DFT results

## Co1 Si2 in Fm-3m, no. 225, V impurity, element-rich limits at μ_i = μ_i(pure element) or where a vacancy formation energy reaches zero, other compounds neglected
PBEsol on r²SCAN geometries results
remark: not checked against measurements
activation energy for interstitial diffusion at equilibrium under Co-rich conditions, referenced to the most stable site: 3.28 eV
activation energy for interstitial diffusion at equilibrium under Si-rich conditions, referenced to the most stable site: 3.28 eV

## Si3 Ti5 in P6₃/mcm, no. 193, Sb impurity, element-rich limits at μ_i = μ_i(pure element) or where a vacancy formation energy reaches zero, other compounds neglected
optB86b-vdW on r²SCAN geometries results
remark: not checked against measurements
activation energy for interstitial diffusion at equilibrium under Ti-rich conditions, referenced to the most stable site: 4.49 eV
activation energy for interstitial diffusion at equilibrium under Si-rich conditions, referenced to the most stable site: 2.95 eV

## Si2 Ta1 in P6₂22, no. 180, Sb impurity, element-rich limits at μ_i = μ_i(pure element) or where a vacancy formation energy reaches zero, other compounds neglected
optB86b-vdW on r²SCAN geometries results
remark: not checked against measurements
activation energy for interstitial diffusion at equilibrium under Ta-rich conditions, referenced to the most stable site: 6.85 eV
activation energy for interstitial diffusion at equilibrium under Si-rich conditions, referenced to the most stable site: 6.17 eV

## N1 Zr1 in Fm-3m, no. 225, Rh impurity, element-rich limits at μ_i = μ_i(pure element) or where a vacancy formation energy reaches zero, other compounds neglected
optB86b-vdW on r²SCAN geometries results
remark: not checked against measurements
activation energy for interstitial diffusion at equilibrium under Zr-rich conditions, referenced to the most stable site: 5.99 eV
activation energy for interstitial diffusion at equilibrium under N-rich conditions, referenced to the most stable site: 6.95 eV

## N1 V2 in P-31m, no. 162, Na impurity, element-rich limits at μ_i = μ_i(pure element) or where a vacancy formation energy reaches zero, other compounds neglected
r2SCAN results
remark: not checked against measurements
activation energy for interstitial diffusion at equilibrium under V-rich conditions, referenced to the most stable site: 4.73 eV
activation energy for interstitial diffusion at equilibrium under N-rich conditions, referenced to the most stable site: 6.37 eV

## TaN in P-62m, dissolved Mo, rich limits set by the pure elements or spontaneous vacancies, ignoring other compounds
RPBE on r²SCAN geometries results
remark: not checked against measurements; may not be converged with the cell's size; this route is in doubt
activation energy for interstitial diffusion at equilibrium under Ta-rich conditions, referenced to the most stable site: 9.31 eV
activation energy for interstitial diffusion at equilibrium under N-rich conditions, referenced to the most stable site: 11.28 eV

## Hf in P63/mmc, dissolved Cr
optB86b-vdW on r²SCAN geometries results
remark: the same calculation in r2SCAN missed its lab check
activation energy for interstitial diffusion at equilibrium, referenced to the most stable site: 1.48 eV

## N5 Ta4 in I4/m, no. 87, Be impurity, element-rich limits at μ_i = μ_i(pure element) or where a vacancy formation energy reaches zero, other compounds neglected
PBEsol on r²SCAN geometries results
remark: not checked against measurements; this route is in doubt
activation energy for interstitial diffusion at equilibrium under Ta-rich conditions, referenced to the most stable site: 4.96 eV
activation energy for interstitial diffusion at equilibrium under N-rich conditions, referenced to the most stable site: 6.63 eV

## C1 Zr1 in Fm-3m, no. 225, Mo impurity, element-rich limits at μ_i = μ_i(pure element) or where a vacancy formation energy reaches zero, other compounds neglected
optB86b-vdW on r²SCAN geometries results
remark: not checked against measurements
activation energy for interstitial diffusion at equilibrium under Zr-rich conditions, referenced to the most stable site: 8.16 eV
activation energy for interstitial diffusion at equilibrium under C-rich conditions, referenced to the most stable site: 9.34 eV

## W in Pm-3n, no. 223, Pd impurity
PBEsol on r²SCAN geometries results
remark: the same calculation in r2SCAN missed its lab check
activation energy for interstitial diffusion at equilibrium, referenced to the most stable site: 7.29 eV

## C1 Ti1 in Fm-3m, no. 225, Fe impurity, element-rich limits at μ_i = μ_i(pure element) or where a vacancy formation energy reaches zero, other compounds neglected
optB86b-vdW on r²SCAN geometries results
remark: not checked against measurements
activation energy for interstitial diffusion at equilibrium under Ti-rich conditions, referenced to the most stable site: 4.02 eV
activation energy for interstitial diffusion at equilibrium under C-rich conditions, referenced to the most stable site: 4.88 eV

## Ru1 Si1 in Pm-3m, no. 221, Re impurity, element-rich limits at μ_i = μ_i(pure element) or where a vacancy formation energy reaches zero, other compounds neglected
optB86b-vdW on r²SCAN geometries results
remark: not checked against measurements
activation energy for interstitial diffusion at equilibrium under Ru-rich conditions, referenced to the most stable site: 8.43 eV
activation energy for interstitial diffusion at equilibrium under Si-rich conditions, referenced to the most stable site: 9.03 eV

## IrO2 in P42/mnm, dissolved Fe, rich limits set by the pure elements or spontaneous vacancies, ignoring other compounds
RPBE on r²SCAN geometries results
remark: not checked against measurements
activation energy for interstitial diffusion at equilibrium under Ir-rich conditions, referenced to the most stable site: 3.87 eV
activation energy for interstitial diffusion at equilibrium under O-rich conditions, referenced to the most stable site: 5.70 eV

## Si1 Ti1 in Pnma, no. 62, Cr impurity, element-rich limits at μ_i = μ_i(pure element) or where a vacancy formation energy reaches zero, other compounds neglected
RPBE on r²SCAN geometries results
remark: not checked against measurements
activation energy for interstitial diffusion at equilibrium under Ti-rich conditions, referenced to the most stable site: 3.84 eV
activation energy for interstitial diffusion at equilibrium under Si-rich conditions, referenced to the most stable site: 4.45 eV

## B2 Hf1 in P6/mmm, no. 191, Ag impurity, element-rich limits at μ_i = μ_i(pure element) or where a vacancy formation energy reaches zero, other compounds neglected
RPBE on r²SCAN geometries results
remark: not checked against measurements; may not be converged with the cell's size; this route is in doubt
activation energy for interstitial diffusion at equilibrium under Hf-rich conditions, referenced to the most stable site: 9.95 eV
activation energy for interstitial diffusion at equilibrium under B-rich conditions, referenced to the most stable site: 11.57 eV

## N1 V1 in P-6m2, no. 187, Re impurity, element-rich limits at μ_i = μ_i(pure element) or where a vacancy formation energy reaches zero, other compounds neglected
r2SCAN results
remark: not checked against measurements; this route is in doubt
activation energy for interstitial diffusion at equilibrium under V-rich conditions, referenced to the most stable site: 11.89 eV
activation energy for interstitial diffusion at equilibrium under N-rich conditions, referenced to the most stable site: 14.60 eV

## Mo3 Si1 in Pm-3n, no. 223, Zn impurity, element-rich limits at μ_i = μ_i(pure element) or where a vacancy formation energy reaches zero, other compounds neglected
PBEsol on r²SCAN geometries results
remark: not checked against measurements
activation energy for interstitial diffusion at equilibrium under Mo-rich conditions, referenced to the most stable site: 7.30 eV
activation energy for interstitial diffusion at equilibrium under Si-rich conditions, referenced to the most stable site: 5.82 eV

## TiSi2 in Fddd, dissolved Be, rich limits set by the pure elements or spontaneous vacancies, ignoring other compounds
optB86b-vdW on r²SCAN geometries results
remark: not checked against measurements
activation energy for interstitial diffusion at equilibrium under Ti-rich conditions, referenced to the most stable site: 1.96 eV
activation energy for interstitial diffusion at equilibrium under Si-rich conditions, referenced to the most stable site: 1.36 eV

## Ni3 Si1 in Pm-3m, no. 221, Na impurity, element-rich limits at μ_i = μ_i(pure element) or where a vacancy formation energy reaches zero, other compounds neglected
PBEsol on r²SCAN geometries results
remark: not checked against measurements
activation energy for interstitial diffusion at equilibrium under Ni-rich conditions, referenced to the most stable site: 5.58 eV
activation energy for interstitial diffusion at equilibrium under Si-rich conditions, referenced to the most stable site: 5.42 eV

## NiSi2 in Fm-3m, dissolved Ge, rich limits set by the pure elements or spontaneous vacancies, ignoring other compounds
optB86b-vdW on r²SCAN geometries results
remark: not checked against measurements
activation energy for interstitial diffusion at equilibrium under Ni-rich conditions, referenced to the most stable site: 5.08 eV
activation energy for interstitial diffusion at equilibrium under Si-rich conditions, referenced to the most stable site: 4.59 eV

## NbN in P-6m2, dissolved Sb, rich limits set by the pure elements or spontaneous vacancies, ignoring other compounds
optB86b-vdW on r²SCAN geometries results
remark: not checked against measurements; this route is in doubt
activation energy for interstitial diffusion at equilibrium under Nb-rich conditions, referenced to the most stable site: 11.57 eV
activation energy for interstitial diffusion at equilibrium under N-rich conditions, referenced to the most stable site: 14.24 eV

## C1 W2 in P-31m, no. 162, Fe impurity, element-rich limits at μ_i = μ_i(pure element) or where a vacancy formation energy reaches zero, other compounds neglected
optB86b-vdW on r²SCAN geometries results
remark: not checked against measurements
activation energy for interstitial diffusion at equilibrium under W-rich conditions, referenced to the most stable site: 4.09 eV
activation energy for interstitial diffusion at equilibrium under C-rich conditions, referenced to the most stable site: 4.17 eV

## N1 W1 in Pm-3m, no. 221, K impurity, element-rich limits at μ_i = μ_i(pure element) or where a vacancy formation energy reaches zero, other compounds neglected
PBEsol on r²SCAN geometries results
remark: not checked against measurements
activation energy for interstitial diffusion at equilibrium under W-rich conditions, referenced to the most stable site: 3.99 eV
activation energy for interstitial diffusion at equilibrium under N-rich conditions, referenced to the most stable site: 3.99 eV

## C1 Mo2 in Pbcn, no. 60, Mg impurity, element-rich limits at μ_i = μ_i(pure element) or where a vacancy formation energy reaches zero, other compounds neglected
RPBE on r²SCAN geometries results
remark: not checked against measurements
activation energy for interstitial diffusion at equilibrium under Mo-rich conditions, referenced to the most stable site: 5.71 eV
activation energy for interstitial diffusion at equilibrium under C-rich conditions, referenced to the most stable site: 5.98 eV

## IrSi in Pnma, dissolved Cr, rich limits set by the pure elements or spontaneous vacancies, ignoring other compounds
RPBE on r²SCAN geometries results
remark: not checked against measurements
activation energy for interstitial diffusion at equilibrium under Ir-rich conditions, referenced to the most stable site: 2.56 eV
activation energy for interstitial diffusion at equilibrium under Si-rich conditions, referenced to the most stable site: 3.88 eV

## Rh1 Si1 in Pnma, no. 62, Ti impurity, element-rich limits at μ_i = μ_i(pure element) or where a vacancy formation energy reaches zero, other compounds neglected
optB86b-vdW on r²SCAN geometries results
remark: not checked against measurements
activation energy for interstitial diffusion at equilibrium under Rh-rich conditions, referenced to the most stable site: 3.51 eV
activation energy for interstitial diffusion at equilibrium under Si-rich conditions, referenced to the most stable site: 3.52 eV

## C1 W1 in P-6m2, no. 187, Pd impurity, element-rich limits at μ_i = μ_i(pure element) or where a vacancy formation energy reaches zero, other compounds neglected
PBEsol on r²SCAN geometries results
remark: not checked against measurements
activation energy for interstitial diffusion at equilibrium under W-rich conditions, referenced to the most stable site: 9.27 eV
activation energy for interstitial diffusion at equilibrium under C-rich conditions, referenced to the most stable site: 9.76 eV